compound & symmetry & theory & remark & calculated VBM–CBM gap [eV] \\
\hline
Sr2Pt2Cd & Immm & r²SCAN & - & 0.00 \\
LiNd6O4(BO3)3F2 & C2/c & HSE06 & 4f levels left out & 5.99 \\